Calculated properties

| Formula | Space group | Case | Method | Remark | Result |
|---|---|---|---|---|---|
| CsBe₄Bi₃ | No. 123 | - | M06-SX | doubtful: the gap is so narrow that the bands may be crossed or inverted | computed smallest direct gap 0.341 eV |
| Cd₂Si₂SbPAs₂ | No. 5 | - | AM05 | doubtful: it includes the strain energy of another functional's geometry | energy of formation -0.07 eV per atom |
| C₂₄H₁₈N₆ | No. 2 | -1.2% equibiaxial strain in (010) | HSE06+D3 | - | longest distance from H to its first shell of neighbours 1.090 Å |
| VSnSe2Te2 | P2/m | - | rVV10 | not the ground state | net moment 0.15 μB per atom |